1. Zn and Ti co-doped wurtzite GaN (16.7% and 16.7% of cation sites, respectively), unstressed, disorder represented by a single Ga32Zn8Ti8N48 quasirandom cell: DFT-LDA (remark: not checked against measurements) static permittivity perpendicular to c (at fixed strain) 11.75, static permittivity along c (at fixed strain) 13.66
2. bulk ZnO (P63mc) in which antimony occupies 6.25% of the zinc positions (impurity density 2.6×10²¹ cm⁻³), periodic array of neutral dopants, at the undoped r2SCAN lattice, site symmetry 1, no spin-orbit coupling: LAK on r2SCAN geometries (remark: not checked against measurements; another form is close in energy, and other methods may prefer it) shift on doping of the lowest level into which the valence band edge splits -0.054 eV, spectral weight of the lowest level into which the valence band edge splits 19 %, shift on doping of the second-lowest level into which the valence band edge splits 0.015 eV, spectral weight of the second-lowest level into which the valence band edge splits 51 %
3. gaseous bis(1-dimethylamino-2-methyl-2-propoxo)germanium (Ge(dmamp)2), Ge atom (bonded to 2 O and N), isolated, in vacuum: r2SCAN+rVV10 shortest bond length Ge-O 1.85 Å, longest bond length Ge-O 1.88 Å, bond length Ge-N 2.29 Å
4. amorphous In-Ga-Zn-O (In:Ga:Zn = 5:1:6), Ga atom (neighbours O at 1.81, 1.82 and 1.84 Å; H at 1.65 Å; nearest metal In at 3.10 Å; 1.65 Å from the defect) at an O vacancy holding one H (charge +1; as H on metal; the missing O was bonded to 1 In, 1 Ga and 1 Zn; nearest metals Ga at 1.8 Å, In at 2.0 Å, Zn at 2.8 Å, In at 3.4 Å and Zn at 3.7 Å): r2SCAN meta-GGA (remark: not checked against measurements; a learned potential made the glass; without the cell's charged background, about 0.2 eV higher per unit of positive charge; with the core hole its sign may differ) initial-state Ga 1s binding-energy shift (relative to its element's mean in the defect-free film) 0.65 eV, initial-state Ga 1s binding-energy shift (relative to the same atom without the defect) 0.83 eV